First-principles data

Ge3In4O14Ti (P2_1, #4) by HSE06 → calculated E_gap 3.25 eV
Ca2H2S3 (R-3m, #166) by r2SCAN → density 2.09 g/cm^3
BaLuPt2 intermetallic (P2_1/m, #11), (001) surface by r2SCAN → surface energy γ 0.68 J m⁻²
niobium rhenium oxide (NbReO6) (R3, #146) by HSE06 → calculated E_gap 3.21 eV
AlAs8Si5 (P-42m, #111), (001) surface, different surface termination by r2SCAN → surface energy γ 0.67 J m⁻²
Er5Pt4 intermetallic (R-3m, #166) by r2SCAN → average volume per atom 22.2 A^3/atom
TaC/HfO2 (1.8 nm)/SiO2 (0.7 nm) with 3 N in the oxygen plane by PBEsol interface line-up with HSE06 oxide band edges → effective work function 4.28 eV
Si: silicon with 1 C, 2 O and 2 H added, structure 0cd91a by r2SCAN → energy difference ΔE with respect to the starting configuration -8.64 eV
calcium yttrium telluride (CaY2Te4) (Fd-3m, #227) by r2SCAN → calculated E_gap 1.96 eV
Rb5TeCl3 (Cmcm) by r2SCAN+rVV10 → formation enthalpy -1.88 eV/atom
cubic solid solution of 20% AlN in GaN doped with magnesium to 10^17.2 cm⁻³, grown at 950 °C with an anion share of 1 and a hydrogen partial pressure of 10^0 bar, and post-annealed at 800 °C by VASP (PBEsol with hybrid band edges) (remark: hydrogen from H2 or its compound with the anion, whichever gives it the lower chemical potential) → acceptor ionisation energy 0.190 eV
KLiCdO2 (C2/m) by DD-r2SCANH with spin-orbit coupling → calculated E_gap 4.05 eV
GeO2 with 5% SnO2, doped with 10^15 cm⁻³ In, grown at 800 °C with anion share 1 and 10^0 bar of hydrogen, annealed at 750 °C by VASP (PBEsol with hybrid band edges) (remark: hydrogen from H2 or its compound with the anion, whichever gives it the lower chemical potential) → acceptor ionisation energy 0.118 eV
thulium rhodium silicide (TmRhSi3) (I4mm, #107) by r2SCAN → formation enthalpy -0.76 eV/atom
SmSI (R-3m) by HSE06 (remark: 4f levels left out) → calculated E_gap 3.24 eV
HfO2: monoclinic HfO2 with 2 N and 1 O added, structure 6777be by our DFT code (PBEsol) → energy difference ΔE with respect to the starting configuration 0.75 eV